Calculated properties

Hf2Ge (I4/mcm) (ε_biax = +3% in the (100) plane, all other strains zero) was studied in GGA-PBEsol, where its DOS within ~0.2 eV of EF equals 0.439 states/eV per atom, its strain energy per atom equals 33.99 meV atom⁻¹ and its mean in-plane stress σ∥ (positive = tensile) equals 9.085 GPa. Within GGA-PBEsol, B2 GaRu is found to have a DOS within ~0.2 eV of EF of 0.918 states/eV per atom and an average Fermi velocity of 4.732 10⁵ m/s. Within rev-vdW-DF2, RuZrSr2O6 (I4/m) is found to have a DOS within ~0.2 eV of EF of 0.269 states/eV per atom, a spin polarisation in the vicinity of the Fermi level of -92.74 % and a largest local spin magnetic moment μ_spin of 1.407 Bohr magnetons. CoMnLa (Imma) was studied in GGA-PBEsol, where its DOS within ~0.2 eV of EF equals 0.897 states/eV per atom, its spin polarisation in the vicinity of the Fermi level equals -7.66 % and its largest local spin magnetic moment μ_spin equals 2.694 Bohr magnetons. Within PBEsol+D3(BJ), Al2GaSrSi (P-3m1) (+2% uniaxial deformation along [1-100]) is found to have a DOS within ~0.2 eV of EF of 0.319 states/eV per atom, a strain energy per atom of 1.686 meV atom⁻¹ and a σ_uniaxial (tensile > 0) of 1.109 GPa. Within rev-vdW-DF2, MoZrSeTe3 (P3m1) is found to have a DOS within ~0.2 eV of EF of 0.313 states/eV per atom. Mo2W3 (C2/m) ((010) in-plane biaxial strain of -1%) was studied in GGA-PBEsol, where its DOS within ~0.2 eV of EF equals 0.530 states/eV per atom. TiGe (P63/mmc) (on the lattice of SnGe) was studied in GGA-PBE (remark: doubtful), where its DOS within ~0.2 eV of EF equals 0.592 states/eV per atom and its average Fermi velocity equals 2.453 10⁵ m/s. Within GGA-PBEsol, a two-dimensional structure of VHfSe4 is found to have a DOS within ~0.2 eV of EF of 0.466 states/eV per atom, a spin polarisation in the vicinity of the Fermi level of 71.76 % and a largest local spin magnetic moment μ_spin of 1.131 Bohr magnetons. Au (Fm-3m) was studied in WC, where its DOS within ~0.2 eV of EF equals 0.284 states/eV per atom, its average Fermi velocity equals 13.37 10⁵ m/s, its G_Hill equals 23.70 GPa, its isotropic Young's modulus in the Voigt–Reuss–Hill (VRH) scheme equals 68.04 GPa, its elastic tensor component C11 equals 192.3 GPa and its elastic tensor component C12 equals 166.1 GPa. In experiments on it, the shear modulus is 27 GPa (approximate value), the Young's modulus is 78 GPa (isotropic), the C11 is 186 GPa (single crystal, 298 K, adiabatic) and the C12 is 163.1 GPa (single crystal, 300 K, adiabatic). Within r²SCAN, CoRuSi2 (P4/mmm) (at 12 GPa) is found to have a DOS within ~0.2 eV of EF of 0.398 states/eV per atom. Within PBE+D4, AuTlP2 (R3m) is found to have a DOS within ~0.2 eV of EF of 0.618 states/eV per atom and an average Fermi velocity of 5.823 10⁵ m/s.